| Compound | Symmetry | Case | Functional | Remark | Result |
|---|---|---|---|---|---|
| polar orthorhombic (Pca21) ZrO2 with La on 6.25% of the cation sites and H on 3.12% of the anion sites | - | stress-free, one quasi-random Zr30La2O62H2 cell, uniform polarization reversal with oxygen crossing the cation planes, through Pbcm | r²SCAN+rVV10 | this method missed its lab check; real films switch at far lower fields | intrinsic coercive field from the path's steepest slope (forward) 13.4 MV/cm; intrinsic coercive field from the path's steepest slope (backward) 13.4 MV/cm |
| single Zn atom adsorbed on monolayer WS2 | - | no reaction with the surface | r²SCAN+rVV10 | this method missed its lab check | binding energy against the free atom (positive if bound) 0.17 eV |
| InSb (space group F-43m) doped with 9.0×10²⁰ cm⁻³ C occupying 6.25% of the In sublattice | - | periodically repeated neutral dopants, r2SCAN+rVV10 lattice constants of the pristine host, site symmetry -43m | DFT (r2SCAN) | not checked against measurements | mean nearest-neighbor distance of C 2.350 Å; displacement of C from the lattice site 0.00 Å; mean nearest-neighbor distance of the replaced atom in the undoped host 2.824 Å |
| GaN | - | iron–vacancy complex (Fe(Ga)–V(N)), ground-state configuration in each charge state | DFT (r2SCAN) | not checked against measurements | lowest principal value of the elastic dipole (positive if it expands the crystal) (charge -1, Fermi level at the valence band top) -12.7 eV; middle principal value of the elastic dipole (positive if it expands the crystal) (charge -1, Fermi level at the valence band top) -3.8 eV; highest principal value of the elastic dipole (positive if it expands the crystal) (charge -1, Fermi level at the valence band top) -3.8 eV |
| amorphous ternary oxide containing indium and zinc in a mole ratio of 1 to 2 | - | Zn atom (bonded to 4 O at 1.94 to 2.02 Å), defect-free quenched configuration #7 | LAK on r²SCAN geometries | such values missed their lab check; a learned potential made the glass | quadrupole coupling C_Q of ⁶⁷Zn 24.5 MHz |
| ferroelectric LiNbO3 | R3c | K on Nb's site | DFT (r2SCAN) | - | distance from the K atom to its nearest neighbour, O (charge +4) 2.54 Å; displacement of the K atom from the lattice site (charge +4) 0.55 Å; distance from the K atom to its nearest neighbour, O (charge +2) 2.58 Å; displacement of the K atom from the lattice site (charge +2) 0.48 Å; distance from the K atom to its nearest neighbour, O (charge 0) 2.39 Å; displacement of the K atom from the lattice site (charge 0) 0.48 Å |
| cubic Mo3Si | #223 | cobalt-for-silicon substitution (Co(Si)), rich limits from the elemental reference phases or the onset of spontaneous vacancy formation, neglecting secondary compound phases | optB86b-vdW on r²SCAN geometries | not checked against measurements | solution energy (Mo-rich, Co from bulk Co) 0.19 eV; solution energy (Si-rich, Co from bulk Co) 1.42 eV |
| α-cristobalite SiO2(101) slab with single (Q3) silanols at a coverage of 4.9 nm⁻² | - | C atom (bonded to 3 H and Al; one of 4 alike) of intact adsorbed [AlMe2Cl]2, coverage = 0.61/nm2 | PBEsol ΔSCF on r²SCAN+rVV10 geometries | not checked against measurements; partly dissociated, with a bond stretched by over 18% | core-level C 1s binding-energy shift (relative to C bonded to 3 H and Al in gaseous [AlMe2Cl]2) -0.69 eV |
| germanium (100)-(2×1) with a single hydrogen on each dimer atom, after adsorbing 0.8 HCl per square nanometre | - | reaction HCl(g) → HCl(surface, split or whole), lateral cell area of 1.28 nm² | HSE06//r²SCAN+rVV10 | r2SCAN+rVV10 missed its lab check on metals; a rebuilt layer, which a real surface needn't reach | mean reaction energy (from zero up to this coverage) -0.42 eV |
| V_O near the SiO2/Al0.25Ga0.75N interface on the polar faces of Al0.25Ga0.75N | - | within amorphous SiO2, 1.0 Å from interface 1 (Al0.25Ga0.75N (0001), metal face, against SiO2), site bound to 1 Al + 1 Si | DFT (r2SCAN) | one site in one model; a metastable level in HSE06; includes a wider rearrangement of the stack; the same calculation in HSE06 missed its lab check | transition level above valence band of Al0.25Ga0.75N (+2/+1) 2.01 eV |
| vacant O site in amorphous In–Ga–Zn oxide (In:Ga:Zn = 2:1:2) | - | 161-atom supercell, sample 7 | HSE06 + transition-state theory with r²SCAN prefactors | a learned potential made the glass; not checked against measurements | log10 of the diffusivity's Arrhenius prefactor in cm²/s (charge +2, 100 to 400 °C) -0.7 |
| cleavage of the Si-N bond in Si(NH2)2(OH)-NHSiH3 (a Si3N4 model cluster) by aqueous F⁻ | - | with 2 extra explicit water molecules and 1 M etchant, via an associative route | r²SCAN-D4/SMD//B3LYP-D4 | this method missed its lab check | Gibbs energy of the reactant complex relative to the separated reactants (25 °C) 3.9 kJ/mol; Gibbs energy of the first transition state relative to the separated reactants (Si-F forms, 25 °C) 45.2 kJ/mol; Gibbs energy of the first intermediate relative to the separated reactants (adduct, 25 °C) 16.0 kJ/mol; Gibbs energy of the second transition state relative to the separated reactants (H transfer, 25 °C) 47.8 kJ/mol; Gibbs energy of the second intermediate relative to the separated reactants (adduct, 25 °C) 51.5 kJ/mol; Gibbs energy of the product complex relative to the separated reactants (25 °C) -6.3 kJ/mol |
| bare Ir(111) | - | ordered monolayer of the amine C4H11N (R-NH2 → RNH2*, R = butyl) | rev-vdW-DF2 | not checked against measurements; a thicker slab probably binds a little more strongly; a small difference, which magnifies errors | reaction energy per added molecule (on going from 3.93 to 4.49 per nm², negative if favourable) -0.9 eV; reaction energy per added molecule (on going from 4.49 to 5.24 per nm², negative if favourable) -0.7 eV |
| polar orthorhombic (Pca21) Hf0.5Zr0.5O2 with Y on 6.25% of the cation sites and W on 3.12% of the cation sites | - | σ = 0, Zr15Hf14Y2WO64 SQS (one configuration), monodomain, direction 1 = longest axis, direction 3 = +P defined from the fluorite structure | DFT (PBEsol) | not checked against measurements | piezoelectric constant e33 -1.48 C/m²; piezoelectric constant e31 -1.72 C/m²; piezoelectric constant e32 -1.61 C/m²; piezoelectric constant e15 -0.25 C/m²; piezoelectric constant e24 0.72 C/m² |
| amorphous In-Ga-Zn oxide (In:Ga:Zn = 2:1:3) | - | O atom (bonded to 1 In, 1 Ga and 2 Zn; 2.73 Å from the defect) at an O vacancy (charge 0; the missing O was bonded to 2 In and 1 Zn; nearest metals In at 2.0 Å, Zn at 2.3 Å, In at 2.6 Å, Zn at 2.6 Å and In at 3.0 Å) | DFT (r2SCAN) | not checked against measurements; a learned potential made the glass; it may ionize in a larger cell; with the core hole its sign may differ | initial-state O 1s binding-energy shift (relative to its element's mean in the defect-free film) 0.71 eV; initial-state O 1s binding-energy shift (relative to the same atom without the defect) 0.22 eV |
| Al(111) (clean surface) | - | F atom (bonded to W; F-W 1.87 Å) of intact adsorbed WF6, coverage = 0.91/nm2 | r²SCAN ΔSCF on r²SCAN+rVV10 geometries | its lab check passed, but had no case like this; partly dissociated, with a bond stretched by over 18%; at best metastable, as a reacted form is lower | core-level F 1s binding energy (from the Fermi level, calibrated to one measured line) 683.94 eV |
| nitrogen adatom on rhodium (110) | - | - | transition-state theory on RPBE with PBEsol's prefactor | the same calculation in r2SCAN+rVV10 missed its lab check on barriers | rate per path of hopping in the easiest direction (25 °C) 25 s⁻¹; rate per path of hopping in the easiest direction (100 °C) 5700 s⁻¹; rate per path of hopping in the easiest direction (250 °C) 2.7e+06 s⁻¹; rate per path of hopping in the easiest direction (400 °C) 8.5e+07 s⁻¹ |
| RP-phase Ca5Zr4O13 | - | unstressed polar Cmc2₁ phase, ideal Ruddlesden-Popper axes with a ≤ b | PBEsol on r²SCAN+rVV10 geometries | not checked against measurements | mean Born effective charge of O along a -2.71 e; mean Born effective charge of O along b -2.70 e; mean Born effective charge of O along c -2.61 e |
| F_O in a-InGaZnO4 | - | where the host O had one 1.82 Å bond to Ga and two bonds to In of 2.10 and 2.11 Å | DFT (r2SCAN) | a learned potential made the glass; not checked against measurements; one site in one model | Fermi level, counted upwards from the conduction band minimum, at which the ion takes two electrons and parts into a neutral O vacancy and a distant ion (charge +1) 0.84 eV |
| a-InGaZnO (In:Ga:Zn = 5:1:6) | - | Zn atom (bonded to 5 O; 3.95 Å from the defect) at interstitial H (charge +1; as a hydroxyl; nearest metals Zn at 2.4 Å, Ga at 2.6 Å, Zn at 2.6 Å, Zn at 2.7 Å and In at 2.8 Å) | DFT (r2SCAN) | such values missed their lab check; a learned potential made the glass; the sign means little, as η is near 1 | quadrupole coupling C_Q of ⁶⁷Zn 14.7 MHz; field-gradient asymmetry η 0.91 |
| fluorinated monoclinic HfO2(-111), with 18.3 F per nm² | - | band of the Hf-F stretch of F bonded to three Hf (mixed with the skeletal bend at Hf bonded to four F and three O; skeletal bend at Hf bonded to five F and three O; 3 modes per cell), lateral cell size 1.3 nm² | rev-vdW-DF2 | such values missed their lab check in r2SCAN+rVV10; less sure, as it couples to atoms that were held | harmonic wavenumber (intensity-weighted mean) 346 cm-1 |
| a-InGaZnO (In:Ga:Zn = 3:2:1) | - | In atom (neighbours O at 2.12, 2.14, 2.15 and 2.19 Å; H at 1.76 Å; nearest metal Ga at 3.15 Å; 1.76 Å from the defect) at interstitial H (charge -1; as H on metal; nearest metals In at 1.8 Å, Zn at 2.1 Å, Ga at 2.7 Å, Zn at 3.1 Å and Ga at 3.5 Å) | r²SCAN ΔSCF | not checked against measurements; a learned potential made the glass; usually not the lowest form at this charge; without the cell's charged background, about 0.2 eV higher per unit of positive charge | core-level In 3d binding-energy shift (relative to its element's mean in the defect-free film) -0.32 eV |
| reaction Mo(CH2CHCH2)Cp(CO)2* → Mo(cyclo[CCHCHCHCH])(CH2CHCH2)(CO)2* + H* on Mo(110) precovered with 4.6 O per nm² | - | simulation cell of 1.75 nm² in the surface plane | RPBE//rev-vdW-DF2 | the barrier may be too high, as the path starts above the reactants' lowest state | activation barrier from the adsorbed reactant 1.97 eV; energy of the transition state less that on the clean surface, both relative to the gas 1.27 eV |
| reaction Ni(dmap)2* + H* → Ni(dmap)* + Hdmap* on Ni/Si-terminated NiSi(111) precovered with 2.6 H per nm² | - | 1.54 nm² cell, Hdmap: 1-dimethylamino-2-propanol, dmap: 1-dimethylamino-2-propoxide | harmonic transition-state theory on RPBE//rev-vdW-DF2 | the layer rearranges into a higher form than its reference, and a lower one may exist; the barrier may be far too high, as the path may not begin at the reactant's lowest pose; the barrier may be too low, as DFT didn't follow the whole path; may be too fast, as any rise to the separated fragments isn't counted | log10 of the forward rate constant in s⁻¹ (200 °C, per site at unit coverages) -14.2; log10 of the forward rate constant in s⁻¹ (300 °C, per site at unit coverages) -9.4; log10 of the forward rate constant in s⁻¹ (400 °C, per site at unit coverages) -6.1 |
| amorphous In-Ga oxide (In:Ga = 3:1) | - | O atom (bonded to 2 In and 2 Ga; 2.52 Å from the defect) at an O vacancy holding one H (charge +1; as H on metal; the missing O was bonded to 3 In and 1 Ga; nearest metals In at 2.1 Å, Ga at 2.2 Å, In at 2.2 Å, In at 2.5 Å and In at 3.4 Å) | DFT (r2SCAN) | such values missed their lab check; a learned potential made the glass | quadrupole coupling C_Q of ¹⁷O 1.80 MHz; field-gradient asymmetry η 0.77 |
| protonolysis reaction Hf(OH)Cl3(g) + H2O(g) → Hf(OH)2Cl2(g) + HCl(g) | - | - | ωB97X-D3(BJ) | - | reaction entropy at 298 K and 1 bar 6.4 J/(mol K); zero-point contribution to the reaction enthalpy -8.7 kJ/mol |
| amorphous In-Zn oxide (In:Zn = 2:1) | - | O atom (bonded to 1 In and 3 Zn at 1.95 to 2.19 Å), defect-free, quenched sample 4 | r²SCAN with semicore states | such values missed their lab check; a learned potential made the glass | quadrupole coupling C_Q of ¹⁷O 3.28 MHz |
| the reaction WOCl4* → WOCl3* + Cl* on Si-terminated tetragonal WSi2(112) precovered with 18.5 W per nm² | - | 1.24 nm² cell | optB88-vdW//rev-vdW-DF2 | the same calculation in rev-vdW-DF2 missed its lab check on clean surfaces' barriers; the layer is metastable; the clean surface was searched harder than the layer; the clean surface's value is doubtful; further bonds break past the saddle | energy of the transition state less that on the clean surface, both relative to the gas -5.12 eV |
| a-InGaZnO (In:Ga:Zn = 1:1:2) | - | In atom (bonded to 5 O; 2.82 Å from the defect) at two interstitial H from a split H2 (charge 0; as one H on metal and a hydroxyl; the metals nearest to either H are Zn at 1.6 Å, Zn at 2.5 Å, In at 2.6 Å, In at 2.6 Å and In at 2.8 Å) | HSE06 on r²SCAN geometries | such values missed their lab check, which had only other elements; a learned potential made the glass | quadrupole coupling C_Q of ¹¹⁵In -151 MHz |
| bare CoSi2(111), ending in a Si-Co-Si trilayer | - | ordered monolayer of the carboxylic acid C9H18O2 (R-COOH → RCOO* + ½ H2, R = octyl), coverage 3.28 molecules nm⁻², 2 per surface cell | rev-vdW-DF2 | this kind of calculation missed its lab check; such changes were mostly too negative | change in work function on coating -2.19 eV |
| fragmentation of gaseous MgH(NiPr2) into MgH and NiPr2⁻ upon electron capture | - | - | ωB97M-V//ωB97X-D3(BJ) | not checked against measurements | thermochemical threshold energy at 0 K 2.41 eV |
| 4H-SiC | #186 | interstitial fluorine atom (F(i)), 4H polytype, +1 charge state, free-carrier scattering neglected, directionally averaged | r²SCAN + T-matrix and Boltzmann transport | this method missed its lab check on dopants that give free carriers; the defect's scattering is probably a little low; rough, as an atom is too loosely held to be harmonic | lattice thermal conductivity at 300 K (1e17 defects/cm³) 428 W/(m K); lattice thermal conductivity at 300 K (1e18 defects/cm³) 423 W/(m K); lattice thermal conductivity at 300 K (1e19 defects/cm³) 382 W/(m K); lattice thermal conductivity at 300 K (1e20 defects/cm³) 247 W/(m K); lattice thermal conductivity at 300 K (1e21 defects/cm³) 105 W/(m K) |